Calculated properties

With r²SCAN, we obtain for FeRu3Ir4 (space group C2/m, #12) an iron electric field gradient (EFG) asymmetry parameter of 0.27.
With r²SCAN, we obtain for TiMnCo2Ir2Ga2 (space group P-4m2, #115) a cobalt electric field gradient (EFG) asymmetry parameter of 0.21.
Calculations on CoIr3 (space group Pmmm) with r²SCAN yield a cobalt electric field gradient (EFG) asymmetry parameter of 0.28.
Calculations on Co4NiPt3 (space group Immm, #71) with r²SCAN yield a nickel electric field gradient (EFG) asymmetry parameter of 0.44.
With r²SCAN, we obtain for LaIrAl11 (space group C2/m, #12) a lanthanum electric field gradient (EFG) asymmetry parameter of 0.24, an electric field gradient (EFG) Vzz at iridium nuclei of 2.86 ×10²¹ V/m² and an iridium electric field gradient (EFG) asymmetry parameter of 0.47.
Calculations on FeRhIr2 (space group Pmm2) with r²SCAN yield an iron electric field gradient (EFG) asymmetry parameter of 0.17 and a rhodium electric field gradient (EFG) asymmetry parameter of 0.52.
With r²SCAN, we obtain for RuPtGaAl (space group Pmmm) a ruthenium electric field gradient (EFG) asymmetry parameter of 0.08, an electric field gradient (EFG) Vzz at platinum nuclei of 19.3 ×10²¹ V/m² and a platinum electric field gradient (EFG) asymmetry parameter of 0.28.
Calculations on FeIr2 (space group Cmcm) with r²SCAN yield an iron electric field gradient (EFG) asymmetry parameter of 0.26.
Calculations on Ba4PdAu (space group P4/mmm, #123) with r²SCAN yield a barium electric field gradient (EFG) asymmetry parameter of 0.23, an abs(CQ) for Ba of 0.713 MHz and a highest zero-field quadrupole resonance frequency of the Ba nuclei of 0.360 MHz.
Calculations on KBiHg2F8 (space group Pmmm, #47) with r²SCAN yield a bismuth electric field gradient (EFG) asymmetry parameter of 0.33.
With r²SCAN, we obtain for LaNiPtSn2 (space group P2_1/m, #11) a lanthanum electric field gradient (EFG) asymmetry parameter of 0.02.
Calculations on Fe2Pd5Pt4 (space group P2/m, #10) with r²SCAN yield an iron electric field gradient (EFG) asymmetry parameter of 0.08.
With r²SCAN, we obtain for Ca8AgZn2 (space group C2/m, #12) a silver electric field gradient (EFG) asymmetry parameter of 0.59.
With r²SCAN, we obtain for PdAu2Ge4 (space group P2/m) a palladium electric field gradient (EFG) asymmetry parameter of 0.02, an electric field gradient (EFG) Vzz at gold nuclei of 10.2 ×10²¹ V/m² and a gold electric field gradient (EFG) asymmetry parameter of 0.88.
With r²SCAN, we obtain for TaIrZn (space group Cmcm, #63) a tantalum electric field gradient (EFG) asymmetry parameter of 0.00, an electric field gradient (EFG) Vzz at iridium nuclei of 9.89 ×10²¹ V/m² and an iridium electric field gradient (EFG) asymmetry parameter of 0.69.
Calculations on Ti2AuAl (space group P4/mmm) with r²SCAN yield a titanium electric field gradient (EFG) asymmetry parameter of 0.22, an electric field gradient (EFG) Vzz at gold nuclei of -27.4 ×10²¹ V/m² and a gold electric field gradient (EFG) asymmetry parameter of 0.00.
Calculations on Sn3Se2S (space group Immm, #71) with r²SCAN+rVV10 yield a selenium electric field gradient (EFG) asymmetry parameter of 0.13 and a sulfur electric field gradient (EFG) asymmetry parameter of 0.13.
Calculations on Mn2Au6Al (space group P4_2/mnm, #136) with r²SCAN yield a manganese electric field gradient (EFG) asymmetry parameter of 0.40.
Calculations on Tl4HgBr6 (space group P4/mnc) with r²SCAN+rVV10 yield a thallium electric field gradient (EFG) asymmetry parameter of 0.24, an electric field gradient (EFG) Vzz at mercury nuclei of -36.0 ×10²¹ V/m², a mercury electric field gradient (EFG) asymmetry parameter of 0.00, an abs(CQ) for Hg of 337 MHz and a highest zero-field quadrupole resonance frequency of the Hg nuclei of 168 MHz.
With r²SCAN, we obtain for LaYSc (space group P4/nmm, #129) a lanthanum electric field gradient (EFG) asymmetry parameter of 0.00, an yttrium electric field gradient (EFG) asymmetry parameter of 0.00 and a scandium electric field gradient (EFG) asymmetry parameter of 0.00.
With r²SCAN+rVV10, we obtain for CsMo3Te3 (space group P6_3/m, #176) a molybdenum electric field gradient (EFG) asymmetry parameter of 0.40.
With r²SCAN, we obtain for RhIrTaO6 (space group P42nm) a rhodium electric field gradient (EFG) asymmetry parameter of 0.26, an electric field gradient (EFG) Vzz at iridium nuclei of -16.3 ×10²¹ V/m², an iridium electric field gradient (EFG) asymmetry parameter of 0.99, an abs(CQ) for Ir of 322 MHz and a highest zero-field quadrupole resonance frequency of the Ir nuclei of 185 MHz.
With r²SCAN, we obtain for Rh2Pt3Cu3 (space group Immm, #71) a rhodium electric field gradient (EFG) asymmetry parameter of 0.39.
Calculations on Na2BiAuCl6 (space group P1, #1) with r²SCAN+rVV10 yield a bismuth electric field gradient (EFG) asymmetry parameter of 0.25, an electric field gradient (EFG) Vzz at gold nuclei of -34.8 ×10²¹ V/m² and a gold electric field gradient (EFG) asymmetry parameter of 0.24.